Computed values

Formula  System  Theory  Remark  Result
CCHCHCHCCHCHC* dissociation into CHCHCHC* and CCHCHC* on O-precovered Rh(111) (6.0 O/nm²)  1.01 nm² cell  harmonic transition-state theory on RPBE//rev-vdW-DF2  the layer rearranges into a higher form than its reference, and a lower one may exist  log10 kf(200 °C) in s⁻¹ 2.0; log10 kf(300 °C) in s⁻¹ 4.0; log10 kf(400 °C) in s⁻¹ 5.4
Al(C2H5)3* → Al(C2H5)2* + C2H5* on C2H5-precovered (5.2 nm⁻²) Al/Sc-terminated Al3Sc(111)  1.16 nm² cell  harmonic transition-state theory on r2SCAN+rVV10//rev-vdW-DF2  the same calculation in rev-vdW-DF2 missed its lab check on clean surfaces' barriers; the layer rearranges into a higher form than its reference, and a lower one may exist; may be too fast, as any rise to the separated fragments isn't counted  log10 kf(200 °C) in s⁻¹ -11.3; log10 kf(300 °C) in s⁻¹ -7.7; log10 kf(400 °C) in s⁻¹ -5.1; log10 of the unblocked reaction probability per gas-surface encounter at 300 °C (no blocking by the layer) -19.9
the reaction Al(EtCp)(CH3)* → Al(EtCp)* + CH3* on Al-terminated Ni2Al3(10-11)  -  harmonic transition-state theory on r2SCAN+rVV10//rev-vdW-DF2  the same calculation in rev-vdW-DF2 missed its lab check on barriers; an adsorbate's ring lies on the surface, and has nearly left its metal; the barrier may be too low, as DFT didn't follow the whole path  log10 kf(200 °C) in s⁻¹ 9.5; log10 kf(300 °C) in s⁻¹ 10.3; log10 kf(400 °C) in s⁻¹ 10.8
the reaction Mo(C6H6)2* → Mo(cyclo[CCHCHCHCHCH])(C6H6)* + H* on Mo/Si-terminated tetragonal MoSi2(110)  -  harmonic transition-state theory on rev-vdW-DF2  this method missed its lab check on barriers  log10 kf(200 °C) in s⁻¹ 9.9; log10 kf(300 °C) in s⁻¹ 10.4; log10 kf(400 °C) in s⁻¹ 10.7; log10(k_rev/s⁻¹) at 300 °C, per site at unit coverages -6.9; log₁₀ of the surface reaction probability per collision from the gas phase at 300 °C 0.0